a free-standing (011) film of 8 cation layers cut from polar orthorhombic (Pca21) Hf0.5Zr0.5O2, polar axis c, Hf and Zr in alternate planes, with 1 × (O²⁻ added on the positive face and O²⁻ taken off on the negative face) per 37 Å² cell by r²SCAN+rVV10 (remark: not checked against measurements; it may have no barrier to the lower form; only metastable) => E_vac at the face with positive polarisation charge referenced to E_vac at the face with negative polarisation charge 1.46 eV
slab model of the orthorhombic Pca21 HfO₂ (011) surface (free-standing, 8 cation layers), polar axis c, in-plane lattice relaxed, with areas as cut, with 1 × (OH⁻ added on the positive face and H⁺ added on the negative face) per 37 Å² cell by HSE06 on r²SCAN+rVV10 geometries (remark: not checked against measurements; sensitive to the arrangement of H) => E_vac at the face with positive polarisation charge referenced to E_vac at the face with negative polarisation charge 1.18 eV